{"compound": "F6 Sc1 W1", "space_group": "Fm-3m", "method": "PBEsol", "bulk modulus B [GPa]": 104}
{"compound": "Cl6 Na2 Rb1 Y1", "space_group": "R3", "method": "PET-OMAD-S (machine-learned potential)", "bulk modulus B [GPa]": 17}
{"compound": "In7 Pt4 Sn1", "space_group": "P-43m", "method": "PET-OMAD-S (machine-learned potential)", "bulk modulus B [GPa]": 98}
{"compound": "Cd1 Pb3 Te4", "space_group": "P4/mmm", "method": "PET-MAD-S 1.6 (machine-learned potential)", "bulk modulus B [GPa]": 40}
{"compound": "ZrMnZn4", "space_group": "F-43m", "method": "MACE-MPA-0 (machine-learned potential)", "bulk modulus B [GPa]": 81}
{"compound": "C2 Hf1 Sc2", "space_group": "Immm", "method": "HSE06", "bulk modulus B [GPa]": 143}
{"compound": "Mg2SnGeN4", "space_group": "Pmn21", "method": "HSE06", "bulk modulus B [GPa]": 151}
{"compound": "Cu1 W4", "space_group": "I4/mmm", "method": "PBEsol", "bulk modulus B [GPa]": 285}